DFT results

Q: What does GGA-PBE give for ordered Zr0.25Ti0.75N in R-3m (+3% biaxial strain in the (0001) plane)?
A: The perpendicular strain ε⊥ along the (0001) normal is -2.146 %.

Q: What does SevenNet-0 (machine-learned potential) give for AgTlI2 in I4/mcm (-1% biaxial strain in the (001) plane) (remark: without LO-TO splitting)?
A: The top zone-centre optical mode is 106 1/cm.